We ran r2SCAN with half a core hole on an O atom (neighbours Zn at 2.01 Å (which has 4 O), In at 2.03 Å (4 O), In at 2.10 Å (5 O)) in a-In–Ga–Zn–O with cation ratio In:Ga:Zn = 2:1:2 (quenched structure 6, no defects, broadening of 1 eV, energy axis shifted so the ZnO peak matches experiment) (remark: such values missed their lab check; a learned potential made the glass) and found that its oxygen K-edge photoabsorption onset (defined by σ reaching 0.25 Mb) is 530.88 eV, its centre of gravity of the oxygen K-edge X-ray absorption spectrum over 528–548 eV is 538.49 eV, its energy of the 1st of 5 peaks in the oxygen K-edge X-ray absorption spectrum is 532.8 eV, its absorption peak position E_peak at the O K edge (peak 2 of 5) is 536.5 eV, its O K-edge XANES peak position (peak 3 of 5) is 538.1 eV and its position of the 4th of 5 absorption peaks at the O K edge is 543.3 eV.

When an O atom (of a hydroxyl; neighbours Zn at 1.96 Å (which has 4 O), In at 2.21 Å (6 O), In at 2.39 Å (6 O); H at 1.009 Å; 1.01 Å from the defect) at interstitial H (charge +1; as a hydroxyl; nearest metals Zn at 2.4 Å, In at 2.6 Å, In at 2.7 Å, In at 2.8 Å and Zn at 2.8 Å) in a-In-Zn-O (cation ratio In:Zn = 5:1) (broadening = 1 eV, energy calibrated to expt. ZnO peak) is calculated with LAK with a full core hole on r2SCAN geometries (remark: such values missed their lab check; a learned potential made the glass), the oxygen K-edge photoabsorption onset (defined by σ reaching 0.25 Mb) is 533.32 eV, the centre of gravity of the oxygen K-edge X-ray absorption spectrum over 528–548 eV is 539.34 eV and the E_peak of the O K-edge absorption (single peak) is 538.9 eV.

When an O atom (neighbours Zn at 2.06 Å (which has 4 O), In at 2.12 Å (5 O), In at 2.16 Å (5 O), In at 2.52 Å (6 O); 1.9 Å from the defect) at an O vacancy (charge +2; the missing O was bonded to 3 In; nearest metals In at 1.9 Å, In at 2.2 Å, In at 2.5 Å, In at 3.0 Å and In at 3.2 Å) in amorphous In-Zn oxide (In:Zn = 2:1) (1 eV broadening, energy scale calibrated to ZnO's measured peak) is calculated with r2SCAN with half a core hole (remark: such values missed their lab check; a learned potential made the glass), the oxygen K-edge photoabsorption onset (defined by σ reaching 0.25 Mb) is 530.88 eV, the centre of gravity of the oxygen K-edge X-ray absorption spectrum over 528–548 eV is 538.30 eV, the energy of the 1st of 4 peaks in the oxygen K-edge X-ray absorption spectrum is 532.8 eV, the absorption peak position E_peak at the O K edge (peak 2 of 4) is 536.3 eV, the O K-edge XANES peak position (peak 3 of 4) is 541.8 eV and the position of the 4th of 4 absorption peaks at the O K edge is 545.7 eV.

When an O atom (neighbours Ga at 1.94 Å (which has 5 O), In at 2.08 Å (4 O), In at 2.19 Å (6 O); 3.5 Å from the defect) at an O vacancy (charge 0; the missing O was bonded to 2 In and 2 Ga; nearest metals Ga at 1.7 Å, In at 1.8 Å, In at 2.4 Å, Ga at 2.5 Å and In at 3.3 Å) in low-density amorphous InGaZnO4 (5.53 g/cm³) (broadening = 1 eV, energy calibrated to expt. ZnO peak) is calculated with LAK with a full core hole on r2SCAN geometries (remark: such values missed their lab check; a learned potential made the glass), the oxygen K-edge photoabsorption onset (defined by σ reaching 0.25 Mb) is 531.40 eV, the centre of gravity of the oxygen K-edge X-ray absorption spectrum over 528–548 eV is 538.37 eV, the energy of the 1st of 3 peaks in the oxygen K-edge X-ray absorption spectrum is 533.8 eV, the absorption peak position E_peak at the O K edge (peak 2 of 3) is 539.3 eV and the O K-edge XANES peak position (peak 3 of 3) is 546.1 eV.

When an O atom (neighbours In at 2.08 Å (which has 6 O), In at 2.16 Å (6 O), In at 2.18 Å (6 O)) in amorphous In-Ga-Zn oxide (In:Ga:Zn = 2:3:1) (defect-free, quenched sample 1, 1 eV broadening, energy scale calibrated to ZnO's measured peak) is calculated with r2SCAN with half a core hole (remark: such values missed their lab check; a learned potential made the glass), the oxygen K-edge photoabsorption onset (defined by σ reaching 0.25 Mb) is 531.01 eV, the centre of gravity of the oxygen K-edge X-ray absorption spectrum over 528–548 eV is 537.99 eV, the energy of the 1st of 2 peaks in the oxygen K-edge X-ray absorption spectrum is 533.5 eV and the absorption peak position E_peak at the O K edge (peak 2 of 2) is 536.8 eV.

When an O atom (neighbours Zn at 1.92 Å (which has 4 O), Zn at 1.93 Å (4 O), In at 2.05 Å (6 O)) in a-In–Ga–Zn–O with cation ratio In:Ga:Zn = 1:3:2 (quenched structure 6, no defects, broadening of 1 eV, energy axis shifted so the ZnO peak matches experiment) is calculated with LAK with a full core hole on r2SCAN geometries (remark: such values missed their lab check; a learned potential made the glass), the oxygen K-edge photoabsorption onset (defined by σ reaching 0.25 Mb) is 531.52 eV, the centre of gravity of the oxygen K-edge X-ray absorption spectrum over 528–548 eV is 538.14 eV, the energy of the 1st of 3 peaks in the oxygen K-edge X-ray absorption spectrum is 534.2 eV, the absorption peak position E_peak at the O K edge (peak 2 of 3) is 538.7 eV and the O K-edge XANES peak position (peak 3 of 3) is 540.4 eV.

When an O atom (neighbours Zn at 1.98 Å (which has 5 O), Zn at 1.98 Å (4 O), In at 2.14 Å (5 O), In at 2.17 Å (5 O)) in a-In-Zn-O (cation ratio In:Zn = 1:2) (quench 3, defect-free, rearranged to lower energy, 1 eV broadening, energies calibrated to expt. ZnO peak) is calculated with LAK with a full core hole on r2SCAN geometries (remark: such values missed their lab check; a learned potential made the glass), the oxygen K-edge photoabsorption onset (defined by σ reaching 0.25 Mb) is 531.74 eV, the centre of gravity of the oxygen K-edge X-ray absorption spectrum over 528–548 eV is 538.71 eV, the energy of the 1st of 4 peaks in the oxygen K-edge X-ray absorption spectrum is 533.5 eV, the absorption peak position E_peak at the O K edge (peak 2 of 4) is 535.9 eV, the O K-edge XANES peak position (peak 3 of 4) is 539.6 eV and the position of the 4th of 4 absorption peaks at the O K edge is 543.0 eV.

When an O atom (neighbours Ga at 1.90 Å (which has 4 O), Ga at 1.93 Å (5 O), Ga at 2.01 Å (5 O), Zn at 2.05 Å (4 O); 2.34 Å from the defect) at an O vacancy (charge 0; the missing O was bonded to 1 In, 1 Ga and 2 Zn; nearest metals Zn at 1.7 Å, In at 1.7 Å, Zn at 1.8 Å, Ga at 2.4 Å and Ga at 3.6 Å) in a-In–Ga–Zn–O with cation ratio In:Ga:Zn = 1:4:1 (broadening = 1 eV, energy calibrated to expt. ZnO peak) is calculated with LAK with a full core hole on r2SCAN geometries (remark: such values missed their lab check; a learned potential made the glass), the oxygen K-edge photoabsorption onset (defined by σ reaching 0.25 Mb) is 532.97 eV, the centre of gravity of the oxygen K-edge X-ray absorption spectrum over 528–548 eV is 539.24 eV, the energy of the 1st of 3 peaks in the oxygen K-edge X-ray absorption spectrum is 534.8 eV, the absorption peak position E_peak at the O K edge (peak 2 of 3) is 541.9 eV and the O K-edge XANES peak position (peak 3 of 3) is 544.6 eV.

When an O atom (neighbours In at 2.09 Å (which has 5 O), In at 2.13 Å (5 O), In at 2.22 Å (6 O), In at 2.60 Å (6 O)) in a-In–Ga–Zn–O with cation ratio In:Ga:Zn = 10:1:1 (quenched structure 6, no defects, broadening of 1 eV, energy axis shifted so the ZnO peak matches experiment) is calculated with r2SCAN with half a core hole (remark: such values missed their lab check; a learned potential made the glass), the oxygen K-edge photoabsorption onset (defined by σ reaching 0.25 Mb) is 530.93 eV, the centre of gravity of the oxygen K-edge X-ray absorption spectrum over 528–548 eV is 538.06 eV, the energy of the 1st of 3 peaks in the oxygen K-edge X-ray absorption spectrum is 532.3 eV, the absorption peak position E_peak at the O K edge (peak 2 of 3) is 535.1 eV and the O K-edge XANES peak position (peak 3 of 3) is 538.2 eV.

We ran r2SCAN with a full core hole on an O atom (neighbours Zn at 1.99 Å (which has 4 O), Zn at 2.00 Å (4 O), Zn at 2.07 Å (4 O), In at 2.33 Å (6 O), In at 2.34 Å (6 O)) in amorphous In-Zn oxide (In:Zn = 1:5) (defect-free, quenched sample 5, 1 eV broadening, energy scale calibrated to ZnO's measured peak) (remark: such values missed their lab check; a learned potential made the glass) and found that its oxygen K-edge photoabsorption onset (defined by σ reaching 0.25 Mb) is 532.20 eV, its centre of gravity of the oxygen K-edge X-ray absorption spectrum over 528–548 eV is 538.23 eV, its energy of the 1st of 4 peaks in the oxygen K-edge X-ray absorption spectrum is 533.8 eV, its absorption peak position E_peak at the O K edge (peak 2 of 4) is 535.8 eV, its O K-edge XANES peak position (peak 3 of 4) is 537.7 eV and its position of the 4th of 4 absorption peaks at the O K edge is 544.9 eV.

When an O atom (neighbours Ga at 1.87 Å (which has 4 O), Zn at 1.96 Å (4 O), Zn at 2.02 Å (3 O), Zn at 2.26 Å (4 O); 2.62 Å from the defect) at an O vacancy (charge 0; the missing O was bonded to 1 Ga and 2 Zn; nearest metals Ga at 1.5 Å, Zn at 1.5 Å, Zn at 1.8 Å, Ga at 3.1 Å and Zn at 3.2 Å) in a-Ga-Zn-O (cation ratio Ga:Zn = 1:5) (broadening = 1 eV, energy calibrated to expt. ZnO peak) is calculated with r2SCAN with half a core hole (remark: such values missed their lab check; a learned potential made the glass), the oxygen K-edge photoabsorption onset (defined by σ reaching 0.25 Mb) is 532.22 eV, the centre of gravity of the oxygen K-edge X-ray absorption spectrum over 528–548 eV is 538.99 eV, the energy of the 1st of 3 peaks in the oxygen K-edge X-ray absorption spectrum is 534.2 eV, the absorption peak position E_peak at the O K edge (peak 2 of 3) is 538.0 eV and the O K-edge XANES peak position (peak 3 of 3) is 541.8 eV.

We ran LAK with a full core hole on r2SCAN geometries on an O atom (neighbours Ga at 1.84 Å (which has 5 O), Ga at 1.93 Å (5 O), Ga at 1.94 Å (5 O)) in amorphous form of Ga2O3 (quenched structure 5, no defects, broadening of 1 eV, energy axis shifted so the ZnO peak matches experiment) (remark: such values missed their lab check; a learned potential made the glass) and found that its oxygen K-edge photoabsorption onset (defined by σ reaching 0.25 Mb) is 532.29 eV, its centre of gravity of the oxygen K-edge X-ray absorption spectrum over 528–548 eV is 539.35 eV, its energy of the 1st of 4 peaks in the oxygen K-edge X-ray absorption spectrum is 534.0 eV, its absorption peak position E_peak at the O K edge (peak 2 of 4) is 536.5 eV, its O K-edge XANES peak position (peak 3 of 4) is 539.8 eV and its position of the 4th of 4 absorption peaks at the O K edge is 542.7 eV.

We ran r2SCAN with a full core hole on an O atom (neighbours Zn at 1.90 Å (which has 4 O), Zn at 1.94 Å (4 O), In at 2.11 Å (5 O), Zn at 2.44 Å (5 O)) in amorphous In-Zn oxide (In:Zn = 1:3) (defect-free, quenched sample 7, 1 eV broadening, energy scale calibrated to ZnO's measured peak) (remark: such values missed their lab check; a learned potential made the glass) and found that its oxygen K-edge photoabsorption onset (defined by σ reaching 0.25 Mb) is 531.73 eV, its centre of gravity of the oxygen K-edge X-ray absorption spectrum over 528–548 eV is 538.33 eV, its energy of the 1st of 3 peaks in the oxygen K-edge X-ray absorption spectrum is 533.2 eV, its absorption peak position E_peak at the O K edge (peak 2 of 3) is 536.2 eV and its O K-edge XANES peak position (peak 3 of 3) is 542.6 eV.

We ran r2SCAN with a full core hole on an O atom (neighbours Zn at 1.98 Å (which has 4 O), Zn at 1.99 Å (4 O), Zn at 2.01 Å (4 O), In at 2.18 Å (3 O); 1.54 Å from the defect) at an O vacancy (charge 0; the missing O was bonded to 1 In, 1 Ga and 2 Zn; nearest metals In at 1.6 Å, Ga at 1.9 Å, Zn at 2.1 Å, Zn at 2.1 Å and Zn at 3.5 Å) in a-In–Ga–Zn–O with cation ratio In:Ga:Zn = 1:3:6 (broadening = 1 eV, energy calibrated to expt. ZnO peak) (remark: such values missed their lab check; a learned potential made the glass) and found that its oxygen K-edge photoabsorption onset (defined by σ reaching 0.25 Mb) is 531.85 eV, its centre of gravity of the oxygen K-edge X-ray absorption spectrum over 528–548 eV is 538.53 eV, its energy of the 1st of 3 peaks in the oxygen K-edge X-ray absorption spectrum is 535.0 eV, its absorption peak position E_peak at the O K edge (peak 2 of 3) is 541.9 eV and its O K-edge XANES peak position (peak 3 of 3) is 544.7 eV.

When an O atom (neighbours Ga at 1.85 Å (which has 5 O), Ga at 1.91 Å (6 O), In at 2.07 Å (6 O)) in a-In-Ga-O (cation ratio In:Ga = 1:2) (quenched structure 1, no defects, broadening of 1 eV, energy axis shifted so the ZnO peak matches experiment) is calculated with r2SCAN with half a core hole (remark: such values missed their lab check; a learned potential made the glass), the oxygen K-edge photoabsorption onset (defined by σ reaching 0.25 Mb) is 532.23 eV, the centre of gravity of the oxygen K-edge X-ray absorption spectrum over 528–548 eV is 539.51 eV, the energy of the 1st of 3 peaks in the oxygen K-edge X-ray absorption spectrum is 534.9 eV, the absorption peak position E_peak at the O K edge (peak 2 of 3) is 540.2 eV and the O K-edge XANES peak position (peak 3 of 3) is 544.5 eV.

We ran r2SCAN with half a core hole on an O atom (neighbours Ga at 1.95 Å (which has 6 O), In at 2.00 Å (4 O), In at 2.08 Å (5 O)) in a-In-Ga-O (cation ratio In:Ga = 3:1) (quenched structure 5, no defects, broadening of 1 eV, energy axis shifted so the ZnO peak matches experiment) (remark: such values missed their lab check; a learned potential made the glass) and found that its oxygen K-edge photoabsorption onset (defined by σ reaching 0.25 Mb) is 531.17 eV, its centre of gravity of the oxygen K-edge X-ray absorption spectrum over 528–548 eV is 538.77 eV, its energy of the 1st of 5 peaks in the oxygen K-edge X-ray absorption spectrum is 532.6 eV, its absorption peak position E_peak at the O K edge (peak 2 of 5) is 535.2 eV, its O K-edge XANES peak position (peak 3 of 5) is 538.2 eV and its position of the 4th of 5 absorption peaks at the O K edge is 540.4 eV.

When an O atom (neighbours Ga at 1.89 Å (which has 4 O), Ga at 1.91 Å (4 O), Ga at 1.91 Å (4 O)) in a-Ga-Zn-O (cation ratio Ga:Zn = 5:1) (quenched structure 4, no defects, broadening of 1 eV, energy axis shifted so the ZnO peak matches experiment) is calculated with r2SCAN with a full core hole (remark: such values missed their lab check; a learned potential made the glass), the oxygen K-edge photoabsorption onset (defined by σ reaching 0.25 Mb) is 533.43 eV, the centre of gravity of the oxygen K-edge X-ray absorption spectrum over 528–548 eV is 538.54 eV, the energy of the 1st of 3 peaks in the oxygen K-edge X-ray absorption spectrum is 534.7 eV, the absorption peak position E_peak at the O K edge (peak 2 of 3) is 537.2 eV and the O K-edge XANES peak position (peak 3 of 3) is 545.6 eV.

We ran r2SCAN with half a core hole on an O atom (neighbours Zn at 1.84 Å (which has 3 O), Zn at 1.96 Å (5 O), In at 2.13 Å (5 O)) in amorphous In-Ga-Zn oxide (In:Ga:Zn = 1:1:4) (defect-free, quenched sample 5, 1 eV broadening, energy scale calibrated to ZnO's measured peak) (remark: such values missed their lab check; a learned potential made the glass) and found that its oxygen K-edge photoabsorption onset (defined by σ reaching 0.25 Mb) is 531.34 eV, its centre of gravity of the oxygen K-edge X-ray absorption spectrum over 528–548 eV is 538.37 eV, its energy of the 1st of 3 peaks in the oxygen K-edge X-ray absorption spectrum is 533.8 eV, its absorption peak position E_peak at the O K edge (peak 2 of 3) is 538.5 eV and its O K-edge XANES peak position (peak 3 of 3) is 542.9 eV.

When an O atom (neighbours Ga at 1.88 Å (which has 4 O), Ga at 1.88 Å (4 O), Ga at 1.97 Å (5 O)) in a-Ga-Zn-O (cation ratio Ga:Zn = 1:1) (quenched structure 5, no defects, broadening of 1 eV, energy axis shifted so the ZnO peak matches experiment) is calculated with r2SCAN with a full core hole (remark: such values missed their lab check; a learned potential made the glass), the oxygen K-edge photoabsorption onset (defined by σ reaching 0.25 Mb) is 532.97 eV, the centre of gravity of the oxygen K-edge X-ray absorption spectrum over 528–548 eV is 538.55 eV, the energy of the 1st of 2 peaks in the oxygen K-edge X-ray absorption spectrum is 535.3 eV and the absorption peak position E_peak at the O K edge (peak 2 of 2) is 546.0 eV.

When an O atom (neighbours In at 2.06 Å (which has 6 O), In at 2.12 Å (5 O), In at 2.13 Å (6 O), In at 2.18 Å (6 O)) in a-In–Ga–Zn–O with cation ratio In:Ga:Zn = 3:2:1 (quenched structure 1, no defects, broadening of 1 eV, energy axis shifted so the ZnO peak matches experiment) is calculated with LAK with a full core hole on r2SCAN geometries (remark: such values missed their lab check; a learned potential made the glass), the oxygen K-edge photoabsorption onset (defined by σ reaching 0.25 Mb) is 531.87 eV, the centre of gravity of the oxygen K-edge X-ray absorption spectrum over 528–548 eV is 538.70 eV, the energy of the 1st of 2 peaks in the oxygen K-edge X-ray absorption spectrum is 537.3 eV and the absorption peak position E_peak at the O K edge (peak 2 of 2) is 540.0 eV.

When an O atom (neighbours In at 2.10 Å (which has 6 O), In at 2.19 Å (6 O), In at 2.34 Å (6 O), In at 2.38 Å (6 O)) in a-In-Ga-O (cation ratio In:Ga = 2:1) (quenched structure 7, no defects, broadening of 1 eV, energy axis shifted so the ZnO peak matches experiment) is calculated with LAK with a full core hole on r2SCAN geometries (remark: such values missed their lab check; a learned potential made the glass), the oxygen K-edge photoabsorption onset (defined by σ reaching 0.25 Mb) is 531.37 eV, the centre of gravity of the oxygen K-edge X-ray absorption spectrum over 528–548 eV is 537.75 eV, the energy of the 1st of 3 peaks in the oxygen K-edge X-ray absorption spectrum is 533.9 eV, the absorption peak position E_peak at the O K edge (peak 2 of 3) is 536.8 eV and the O K-edge XANES peak position (peak 3 of 3) is 539.6 eV.

We ran LAK with a full core hole on r2SCAN geometries on an O atom (of a hydroxyl; neighbours Zn at 2.10 Å (which has 4 O), In at 2.18 Å (6 O), In at 2.35 Å (5 O); H at 0.996 Å; 1.0 Å from the defect) at interstitial H (charge +1; as a hydroxyl; nearest metals Zn at 2.2 Å, Zn at 2.5 Å, In at 2.6 Å, In at 2.8 Å and In at 2.8 Å) in a-In–Ga–Zn–O with cation ratio In:Ga:Zn = 1:1:2 (broadening = 1 eV, energy calibrated to expt. ZnO peak) (remark: such values missed their lab check; a learned potential made the glass) and found that its oxygen K-edge photoabsorption onset (defined by σ reaching 0.25 Mb) is 533.41 eV, its centre of gravity of the oxygen K-edge X-ray absorption spectrum over 528–548 eV is 539.12 eV, its energy of the 1st of 3 peaks in the oxygen K-edge X-ray absorption spectrum is 536.0 eV, its absorption peak position E_peak at the O K edge (peak 2 of 3) is 538.5 eV and its O K-edge XANES peak position (peak 3 of 3) is 546.1 eV.

We ran LAK with a full core hole on r2SCAN geometries on an O atom (neighbours Ga at 2.01 Å (which has 4 O), Ga at 2.01 Å (4 O), Zn at 2.06 Å (4 O), Zn at 2.14 Å (4 O); 2.21 Å from the defect) at an O vacancy (charge +2; the missing O was bonded to 1 In, 1 Ga and 2 Zn; nearest metals Zn at 2.1 Å, Zn at 2.2 Å, In at 2.4 Å, Ga at 2.5 Å and In at 3.0 Å) in a-In–Ga–Zn–O with cation ratio In:Ga:Zn = 2:1:3 (broadening = 1 eV, energy calibrated to expt. ZnO peak) (remark: such values missed their lab check; a learned potential made the glass) and found that its oxygen K-edge photoabsorption onset (defined by σ reaching 0.25 Mb) is 532.72 eV, its centre of gravity of the oxygen K-edge X-ray absorption spectrum over 528–548 eV is 537.97 eV and its E_peak of the O K-edge absorption (single peak) is 535.1 eV.

We ran r2SCAN with half a core hole on an O atom (neighbours In at 2.16 Å (which has 5 O), In at 2.19 Å (6 O), In at 2.25 Å (6 O), In at 2.26 Å (6 O)) in a-In–Ga–Zn–O with cation ratio In:Ga:Zn = 5:1:6 (quenched structure 6, no defects, broadening of 1 eV, energy axis shifted so the ZnO peak matches experiment) (remark: such values missed their lab check; a learned potential made the glass) and found that its oxygen K-edge photoabsorption onset (defined by σ reaching 0.25 Mb) is 531.72 eV, its centre of gravity of the oxygen K-edge X-ray absorption spectrum over 528–548 eV is 537.99 eV, its energy of the 1st of 2 peaks in the oxygen K-edge X-ray absorption spectrum is 534.1 eV and its absorption peak position E_peak at the O K edge (peak 2 of 2) is 537.0 eV.

We ran LAK with a full core hole on r2SCAN geometries on an O atom (neighbours Ga at 1.83 Å (which has 4 O), Zn at 1.91 Å (4 O), Zn at 1.91 Å (4 O)) in a-Ga-Zn-O (cation ratio Ga:Zn = 1:2) (quench 7, defect-free, rearranged to lower energy, 1 eV broadening, energies calibrated to expt. ZnO peak) (remark: such values missed their lab check; a learned potential made the glass) and found that its oxygen K-edge photoabsorption onset (defined by σ reaching 0.25 Mb) is 532.09 eV, its centre of gravity of the oxygen K-edge X-ray absorption spectrum over 528–548 eV is 538.75 eV, its energy of the 1st of 2 peaks in the oxygen K-edge X-ray absorption spectrum is 536.5 eV and its absorption peak position E_peak at the O K edge (peak 2 of 2) is 545.8 eV.

We ran r2SCAN with half a core hole on an O atom (of a hydroxyl; neighbours Ga at 1.84 Å (which has 4 O), Ga at 1.89 Å (5 O); H at 1.027 Å; 1.03 Å from the defect) at interstitial H (charge +1; as a hydroxyl; nearest metals Ga at 2.3 Å, Ga at 2.5 Å, In at 2.8 Å, Ga at 2.8 Å and In at 3.3 Å) in a-In-Ga-O (cation ratio In:Ga = 1:5) (broadening = 1 eV, energy calibrated to expt. ZnO peak) (remark: such values missed their lab check; a learned potential made the glass; includes a lasting rearrangement of the glass) and found that its oxygen K-edge photoabsorption onset (defined by σ reaching 0.25 Mb) is 533.64 eV, its centre of gravity of the oxygen K-edge X-ray absorption spectrum over 528–548 eV is 540.76 eV and its E_peak of the O K-edge absorption (single peak) is 541.6 eV.

We ran r2SCAN with half a core hole on an O atom (neighbours Ga at 1.87 Å (which has 4 O), In at 2.13 Å (6 O), In at 2.16 Å (5 O)) in amorphous In-Ga-Zn oxide (In:Ga:Zn = 4:2:3) (defect-free, quenched sample 6, 1 eV broadening, energy scale calibrated to ZnO's measured peak) (remark: such values missed their lab check; a learned potential made the glass) and found that its oxygen K-edge photoabsorption onset (defined by σ reaching 0.25 Mb) is 531.55 eV, its centre of gravity of the oxygen K-edge X-ray absorption spectrum over 528–548 eV is 538.87 eV, its energy of the 1st of 6 peaks in the oxygen K-edge X-ray absorption spectrum is 533.6 eV, its absorption peak position E_peak at the O K edge (peak 2 of 6) is 535.5 eV, its O K-edge XANES peak position (peak 3 of 6) is 538.4 eV and its position of the 4th of 6 absorption peaks at the O K edge is 540.6 eV.

When an O atom (neighbours In at 2.06 Å (which has 5 O), In at 2.08 Å (5 O), In at 2.36 Å (6 O), In at 2.51 Å (6 O)) in a-In-Zn-O (cation ratio In:Zn = 1:1) (quenched structure 5, no defects, broadening of 1 eV, energy axis shifted so the ZnO peak matches experiment) is calculated with LAK with a full core hole on r2SCAN geometries (remark: such values missed their lab check; a learned potential made the glass), the oxygen K-edge photoabsorption onset (defined by σ reaching 0.25 Mb) is 531.29 eV, the centre of gravity of the oxygen K-edge X-ray absorption spectrum over 528–548 eV is 538.09 eV, the energy of the 1st of 3 peaks in the oxygen K-edge X-ray absorption spectrum is 533.1 eV, the absorption peak position E_peak at the O K edge (peak 2 of 3) is 536.8 eV and the O K-edge XANES peak position (peak 3 of 3) is 540.1 eV.

When an O atom (neighbours In at 2.09 Å (which has 5 O), In at 2.15 Å (7 O), Zn at 2.17 Å (5 O), In at 2.18 Å (5 O)) in a-In–Ga–Zn–O with cation ratio In:Ga:Zn = 3:1:2 (quenched structure 7, no defects, broadening of 1 eV, energy axis shifted so the ZnO peak matches experiment) is calculated with LAK with a full core hole on r2SCAN geometries (remark: such values missed their lab check; a learned potential made the glass), the oxygen K-edge photoabsorption onset (defined by σ reaching 0.25 Mb) is 531.69 eV, the centre of gravity of the oxygen K-edge X-ray absorption spectrum over 528–548 eV is 538.18 eV, the energy of the 1st of 3 peaks in the oxygen K-edge X-ray absorption spectrum is 533.3 eV, the absorption peak position E_peak at the O K edge (peak 2 of 3) is 536.5 eV and the O K-edge XANES peak position (peak 3 of 3) is 538.4 eV.